First-principles data

HfNb3S6 [P6322, hexagonal] by r²SCAN → density 5.74 g cm⁻³, decomposition energy ΔEd (compound minus competing phases) 23 meV/atom, atomisation energy per atom 5.77 eV/atom, electronic density of states at the Fermi level N(EF) 0.37 per eV per atom
aluminum monotelluride [P63/mmc, hexagonal] by r2SCAN+rVV10 → density 4.09 g cm⁻³, decomposition energy ΔEd (compound minus competing phases) 2 meV/atom, atomisation energy per atom 3.56 eV/atom
Ti3NbN4 [I4/mmm, tetragonal] by r²SCAN → density 6.18 g cm⁻³, decomposition energy ΔEd (compound minus competing phases) 55 meV/atom, atomisation energy per atom 6.68 eV/atom, electronic density of states at the Fermi level N(EF) 0.44 per eV per atom
ordered In0.5Ga1.5O3 [Cm, monoclinic] by r2SCAN+rVV10 → density 6.11 g cm⁻³, decomposition energy ΔEd (compound minus competing phases) 102 meV/atom, atomisation energy per atom 4.87 eV/atom
Mg3AsP [P3m1, trigonal] by r2SCAN+rVV10 → density 2.95 g cm⁻³, decomposition energy ΔEd (compound minus competing phases) 28 meV/atom, atomisation energy per atom 3.18 eV/atom
Ta3V6Hg2B16 [R-3m, rhombohedral] by r²SCAN → density 9.32 g cm⁻³, decomposition energy ΔEd (compound minus competing phases) 83 meV/atom, atomisation energy per atom 6.28 eV/atom, electronic density of states at the Fermi level N(EF) 0.38 per eV per atom
Sc6Pd7Al17 [Fm-3m, cubic] by r²SCAN → density 5.03 g cm⁻³, atomisation energy per atom 4.56 eV/atom, electronic density of states at the Fermi level N(EF) 0.509 per eV per atom
RuTaO4 [Cmmm, orthorhombic] by r²SCAN → density 8.47 g cm⁻³, atomisation energy per atom 6.38 eV/atom, electronic density of states at the Fermi level N(EF) 0.282 per eV per atom
Hf7AsO16 [P1, triclinic] by r²SCAN → density 9.47 g cm⁻³, decomposition energy ΔEd (compound minus competing phases) 52 meV/atom, atomisation energy per atom 7.31 eV/atom
Bi2OS2 [P4/nmm, tetragonal] by r2SCAN+rVV10 → density 7.63 g cm⁻³, decomposition energy ΔEd (compound minus competing phases) -5 meV/atom, atomisation energy per atom 3.61 eV/atom
lithium bismuthate [Pccn, orthorhombic] by r²SCAN → density 7.46 g cm⁻³, decomposition energy ΔEd (compound minus competing phases) -6 meV/atom, atomisation energy per atom 3.82 eV/atom
CsPt50 [I4/m, tetragonal] by GGA-PBEsol → density 21.05 g cm⁻³, decomposition energy ΔEd (compound minus competing phases) 104 meV/atom, electronic density of states at the Fermi level N(EF) 1.91 per eV per atom